DFT results

r2SCAN gives the lanthanum zirconium fluoride LaZrF7 in P2_1 a refractive indices for light polarised (at θ = 78° from z and φ = 0° from x) of 1.485, a refractive indices for light polarised (along b) of 1.486 and a refractive indices for light polarised (along c) of 1.494.
r2SCAN predicts that Al2FeSe3S in P1 has a vibrational free energy (50 K) of 39 meV/atom, a vibrational free energy (100 K) of 35 meV/atom, a vibrational free energy (200 K) of 18 meV/atom, a vibrational free energy (298 K) of -9 meV/atom, a vibrational free energy (600 K) of -133 meV/atom and a vibrational free energy (1000 K) of -356 meV/atom.